First-principles data

Σ3 (112)[1-10] symmetric tilt CSL boundary in CsCl-type IrAl with Al substituted by Mo, 1 solute atom per 0.88 nm² by RPBE (remark: not checked against measurements) -> E_seg at the most stable segregation site, relative to a substitutional site in bulk IrAl (negative if bound) -0.96 eV